First-principles data

According to r2SCAN, an O atom (bonded to 2 Ga; to 3 Ga without the defect; 2.84 Å from the defect) at an O vacancy (charge 0; the missing O was bonded to 3 Ga; nearest metals Ga at 1.4 Å, Ga at 1.7 Å, Ga at 2.3 Å, Ga at 3.3 Å and Ga at 3.4 Å) in Ga₂O₃ in the amorphous state (remark: not checked against measurements; a learned potential made the glass; includes a lasting rearrangement of the glass; with the core hole its sign may differ) has a ΔEB(O 1s, initial state) with respect to the pristine-film O average of -0.60 eV and an initial-state O 1s core-level shift (CLS) from the same atom's binding energy in the pristine structure of -0.46 eV. According to r2SCAN, an O atom (bonded to 3 Ga; 3.73 Å from the defect) at an O vacancy holding two H (charge 0; as two H on metals; the missing O was bonded to 3 Ga; nearest metals Ga at 2.0 Å, Ga at 2.1 Å, Ga at 2.5 Å, Ga at 3.4 Å and In at 3.5 Å) in amorphous InGaO_x (In/Ga = 1/5) (remark: not checked against measurements; a learned potential made the glass; with the core hole its sign may differ) has a ΔEB(O 1s, initial state) with respect to the pristine-film O average of 0.39 eV and an initial-state O 1s core-level shift (CLS) from the same atom's binding energy in the pristine structure of -0.06 eV. At the r2SCAN level, an O atom (bonded to 1 In and 2 Ga; 3.00 Å from the defect) at an O vacancy holding one H (charge +1; as H on metal; the missing O was bonded to 1 In and 2 Ga; nearest metals Ga at 1.9 Å, In at 2.2 Å, Ga at 2.3 Å, Ga at 3.1 Å and Ga at 3.7 Å) in amorphous InGaO_x (In/Ga = 1/2) (remark: not checked against measurements; a learned potential made the glass; without the cell's charged background, about 0.2 eV higher per unit of positive charge; with the core hole its sign may differ) shows a ΔEB(O 1s, initial state) with respect to the pristine-film O average of 0.28 eV and an initial-state O 1s core-level shift (CLS) from the same atom's binding energy in the pristine structure of 0.43 eV. At the r2SCAN level, an O atom (bonded to 3 Ga; 2.64 Å from the defect) at interstitial H (charge -1; as H on metal; nearest metals Ga at 1.5 Å, Zn at 2.1 Å, Ga at 2.7 Å, Zn at 2.9 Å and Ga at 3.1 Å) in amorphous GaZnO_x (Ga/Zn = 1/1) (remark: not checked against measurements; a learned potential made the glass; usually not the lowest form at this charge; includes a lasting rearrangement of the glass; without the cell's charged background, about 0.2 eV higher per unit of positive charge; with the core hole its sign may differ) shows a ΔEB(O 1s, initial state) with respect to the pristine-film O average of -0.18 eV and an initial-state O 1s core-level shift (CLS) from the same atom's binding energy in the pristine structure of -0.50 eV. According to r2SCAN, an O atom (neighbours Ga at 1.85 Å (which has 5 O), In at 2.17 Å (6 O), In at 2.23 Å (7 O), Zn at 2.46 Å (5 O); 2.44 Å from the defect) at interstitial H (charge -1; as H on metal; nearest metals Zn at 1.6 Å, In at 1.9 Å, Ga at 2.8 Å, In at 2.9 Å and Ga at 3.0 Å) in a-InGaZnO (In:Ga:Zn = 4:1:1) (remark: not checked against measurements; a learned potential made the glass; usually not the lowest form at this charge; includes a lasting rearrangement of the glass; without the cell's charged background, about 0.2 eV higher per unit of positive charge; with the core hole its sign may differ) has a ΔEB(O 1s, initial state) with respect to the pristine-film O average of -0.90 eV and an initial-state O 1s core-level shift (CLS) from the same atom's binding energy in the pristine structure of -0.56 eV. At the r2SCAN level, an O atom (bonded to 2 In and 1 Ga; 3.33 Å from the defect) at an O vacancy with one H 2.8 Å away (charge -1; as H on metal; the missing O was bonded to 1 In, 1 Ga and 2 Zn; the metals nearest to the vacant site are Ga at 1.5 Å, In at 1.8 Å, Zn at 2.7 Å, Zn at 2.9 Å and Zn at 3.0 Å) in a-InGaZnO (In:Ga:Zn = 3:1:2) (remark: not checked against measurements; a learned potential made the glass; it may ionize in a larger cell; metals trap two of the electrons, and in HSE06 such forms are almost never as stable as charge +1; without the cell's charged background, about 0.2 eV higher per unit of positive charge; with the core hole its sign may differ) shows a ΔEB(O 1s, initial state) with respect to the pristine-film O average of -0.79 eV and an initial-state O 1s core-level shift (CLS) from the same atom's binding energy in the pristine structure of -0.50 eV. According to r2SCAN, an O atom (bonded to 2 In and 2 Zn; 3.12 Å from the defect) at an O vacancy with one H 2.0 Å away (charge -1; as H on metal; the missing O was bonded to 1 In, 1 Ga and 1 Zn; the metals nearest to the vacant site are Zn at 1.6 Å, Ga at 1.7 Å, In at 2.3 Å, Zn at 3.4 Å and In at 3.4 Å) in a-InGaZnO (In:Ga:Zn = 5:1:6) (remark: not checked against measurements; a learned potential made the glass; it may ionize in a larger cell; metals trap two of the electrons, and in HSE06 such forms are almost never as stable as charge +1; without the cell's charged background, about 0.2 eV higher per unit of positive charge; with the core hole its sign may differ) has a ΔEB(O 1s, initial state) with respect to the pristine-film O average of -0.04 eV and an initial-state O 1s core-level shift (CLS) from the same atom's binding energy in the pristine structure of -0.22 eV. According to r2SCAN, an O atom (bonded to 3 Zn; to 4 Zn without the defect; 3.97 Å from the defect) at an O vacancy with one H 3.9 Å away (charge -1; as H on metal; the missing O was bonded to 1 Ga and 3 Zn; the metals nearest to the vacant site are Zn at 1.5 Å, Zn at 1.6 Å, Zn at 1.8 Å, Zn at 2.0 Å and Zn at 3.3 Å) in amorphous Ga-Zn oxide (Ga:Zn = 1:2) (remark: not checked against measurements; a learned potential made the glass; metals trap two of the electrons, and in HSE06 such forms are almost never as stable as charge +1; without the cell's charged background, about 0.2 eV higher per unit of positive charge; with the core hole its sign may differ) has a ΔEB(O 1s, initial state) with respect to the pristine-film O average of -0.70 eV and an initial-state O 1s core-level shift (CLS) from the same atom's binding energy in the pristine structure of -0.35 eV. According to r2SCAN, an O atom (bonded to 4 Zn; 3.46 Å from the defect) at an O vacancy holding one H (charge -1; as H on metal; the missing O was bonded to 2 In and 1 Zn; nearest metals In at 1.8 Å, In at 1.9 Å, Zn at 2.2 Å, Ga at 3.3 Å and Zn at 3.5 Å) in amorphous InGaZnO₄ quenched at 3 K/ps (remark: not checked against measurements; a learned potential made the glass; it may ionize in a larger cell; metals trap two of the electrons, and in HSE06 such forms are almost never as stable as charge +1; without the cell's charged background, about 0.2 eV higher per unit of positive charge; with the core hole its sign may differ) has a ΔEB(O 1s, initial state) with respect to the pristine-film O average of -0.22 eV and an initial-state O 1s core-level shift (CLS) from the same atom's binding energy in the pristine structure of 0.15 eV. At the r2SCAN level, an O atom (bonded to 1 In and 2 Ga; 2.99 Å from the defect) at an O vacancy (charge 0; the missing O was bonded to 3 Ga and 1 Zn; nearest metals Ga at 1.4 Å, Ga at 1.8 Å, Ga at 2.4 Å, Zn at 2.5 Å and Ga at 3.7 Å) in a-InGaZnO (In:Ga:Zn = 1:4:1) (remark: not checked against measurements; a learned potential made the glass; with the core hole its sign may differ) shows a ΔEB(O 1s, initial state) with respect to the pristine-film O average of -0.17 eV and an initial-state O 1s core-level shift (CLS) from the same atom's binding energy in the pristine structure of -0.06 eV. According to r2SCAN, an O atom (bonded to 3 Ga; to 1 In and 3 Ga without the defect; 3.03 Å from the defect) at an O vacancy holding one H (charge +1; as H on metal; the missing O was bonded to 3 In and 1 Ga; nearest metals In at 2.5 Å, In at 2.5 Å, In at 2.7 Å, Ga at 2.7 Å and In at 3.0 Å) in amorphous In-Ga oxide (In:Ga = 1:1) (remark: not checked against measurements; a learned potential made the glass; includes a lasting rearrangement of the glass; without the cell's charged background, about 0.2 eV higher per unit of positive charge; with the core hole its sign may differ) has a ΔEB(O 1s, initial state) with respect to the pristine-film O average of 0.04 eV and an initial-state O 1s core-level shift (CLS) from the same atom's binding energy in the pristine structure of -0.40 eV. According to r2SCAN, an O atom (bonded to 2 In and 1 Zn; to 3 In and 1 Zn without the defect; 3.50 Å from the defect) at an O vacancy holding one H (charge +1; as H on metal; the missing O was bonded to 4 In; nearest metals In at 2.0 Å, In at 2.4 Å, In at 2.5 Å, In at 2.7 Å and Zn at 3.1 Å) in amorphous In-Zn oxide (In:Zn = 5:1) (remark: not checked against measurements; a learned potential made the glass; without the cell's charged background, about 0.2 eV higher per unit of positive charge; with the core hole its sign may differ) has a ΔEB(O 1s, initial state) with respect to the pristine-film O average of -0.49 eV and an initial-state O 1s core-level shift (CLS) from the same atom's binding energy in the pristine structure of -0.17 eV. At the r2SCAN level, an O atom (bonded to 4 In; 3.41 Å from the defect) at interstitial H (charge +1; as a hydroxyl; nearest metals In at 2.6 Å, Ga at 2.6 Å, Ga at 2.7 Å, In at 2.9 Å and In at 2.9 Å) in amorphous InGaO_x (In/Ga = 3/1) (remark: not checked against measurements; a learned potential made the glass; without the cell's charged background, about 0.2 eV higher per unit of positive charge; with the core hole its sign may differ) shows a ΔEB(O 1s, initial state) with respect to the pristine-film O average of 0.03 eV and an initial-state O 1s core-level shift (CLS) from the same atom's binding energy in the pristine structure of 0.12 eV. According to r2SCAN, an O atom (bonded to 1 In and 2 Ga; 3.33 Å from the defect) at an O vacancy (charge +2; the missing O was bonded to 1 Ga and 2 Zn; nearest metals Zn at 2.3 Å, Zn at 2.4 Å, Ga at 2.5 Å, Zn at 2.9 Å and Ga at 3.0 Å) in amorphous In-Ga-Zn oxide (In:Ga:Zn = 1:3:6) (remark: not checked against measurements; a learned potential made the glass; without the cell's charged background, about 0.2 eV higher per unit of positive charge; with the core hole its sign may differ) has a ΔEB(O 1s, initial state) with respect to the pristine-film O average of 0.54 eV and an initial-state O 1s core-level shift (CLS) from the same atom's binding energy in the pristine structure of -0.01 eV. According to r2SCAN, an O atom (neighbours Ga at 1.88 Å (which has 3 O), In at 2.10 Å (5 O), In at 2.14 Å (5 O); 2.59 Å from the defect) at an O vacancy with one H 2.7 Å away (charge -1; as H on metal; the missing O was bonded to 3 In; the metals nearest to the vacant site are Ga at 1.6 Å, In at 2.1 Å, In at 2.1 Å, In at 2.2 Å and In at 3.9 Å) in a-InGaZnO (In:Ga:Zn = 10:1:1) (remark: not checked against measurements; a learned potential made the glass; it may ionize in a larger cell; metals trap two of the electrons, and in HSE06 such forms are almost never as stable as charge +1; without the cell's charged background, about 0.2 eV higher per unit of positive charge; with the core hole its sign may differ) has a ΔEB(O 1s, initial state) with respect to the pristine-film O average of -0.23 eV and an initial-state O 1s core-level shift (CLS) from the same atom's binding energy in the pristine structure of 0.27 eV. At the r2SCAN level, an O atom (bonded to 2 In and 2 Zn; 3.27 Å from the defect) at an O vacancy (charge 0; the missing O was bonded to 3 In and 1 Zn; nearest metals Zn at 1.9 Å, In at 1.9 Å, In at 2.1 Å, In at 2.3 Å and Ga at 3.3 Å) in amorphous In-Ga-Zn oxide (In:Ga:Zn = 2:1:3) (remark: not checked against measurements; a learned potential made the glass; with the core hole its sign may differ) shows a ΔEB(O 1s, initial state) with respect to the pristine-film O average of 0.22 eV and an initial-state O 1s core-level shift (CLS) from the same atom's binding energy in the pristine structure of 0.03 eV.